{"formula": "Zn6S5Se", "sg": "P3m1, trigonal", "case": "-3% (0001) biaxial strain", "xc": "DFT (PBEsol)", "ε⊥ (normal to the (0001) plane) [%]": 2.073}
{"formula": "ordered In0.25Ga0.75N", "sg": "Cm, monoclinic", "case": "-1.5% (100) biaxial strain", "xc": "GFN1-xTB (tight binding)", "cell volume per atom [Å³/atom]": 13.6}
{"formula": "CoNiB2", "sg": "P21/m", "case": "-0.8% uniaxial strain along [001]", "xc": "PET-OMAD-S (machine-learned potential)", "cell volume per atom [Å³/atom]": 7.7}
{"formula": "Mg2SO", "sg": "P4/mmm, tetragonal", "xc": "DFT (PBE)", "calculated min. direct gap [eV]": 3.229}
{"formula": "Zn4HfSiO8", "sg": "I-4, tetragonal", "xc": "DFT-LDA", "cell volume per atom [Å³/atom]": 11.9}
{"formula": "PtPdSe2S2", "case": "2D sheet", "xc": "DFT (PBE)", "remark": "doubtful", "ionization potential [eV]": 5.70}
{"formula": "ordered Sc0.625Al0.375N", "sg": "R-3m, rhombohedral", "case": "uniaxial strain ε = -3% along [1-100]", "xc": "r2SCAN meta-GGA", "cell parameter a [angstrom]": 3.017, "unit-cell parameter c [angstrom]": 60.23, "ρ [g/cm³]": 4.301, "average nearest-neighbor distance [angstrom]": 2.096, "shortest Sc–neighbor distance in the first coordination shell [angstrom]": 2.180, "longest Sc bond length in the first coordination shell [angstrom]": 2.220}
{"formula": "BiSbSeTe2", "sg": "R3m, rhombohedral", "xc": "DFT-LDA", "formation enthalpy [eV/atom]": -0.22}
{"formula": "ThAu2", "sg": "P6/mmm, hexagonal", "xc": "DFT (PBEsol)", "ρ [g/cm³]": 15.80, "average nearest-neighbor distance [angstrom]": 2.899, "cell parameter a [angstrom]": 4.745, "unit-cell parameter c [angstrom]": 3.373, "⟨d⟩ from the Au site to its 3 NNs [angstrom]": 2.739, "measured": "a = 4.74, c = 3.402 Å (AlB2 type)"}
{"formula": "TaOTe", "sg": "Cmmm, orthorhombic", "xc": "DFT-LDA", "remark": "doubtful: it includes the strain energy of another functional's geometry", "formation enthalpy [eV/atom]": -1.35}
{"formula": "InGa5Se4S2", "sg": "Cm", "case": "+3.6% biaxial strain in the (100) plane, other dimensions held", "xc": "MACE-MPA-0+D3(BJ) (machine-learned potential)", "energy relative to the unstrained structure [meV/atom]": 15.67, "⟨σ∥⟩ (tension positive) [GPa]": 2.593}
{"formula": "CuPt-ordered GaAlAs2", "sg": "R3m", "xc": "DFT (PBEsol)", "cell volume per atom [Å³/atom]": 23.0}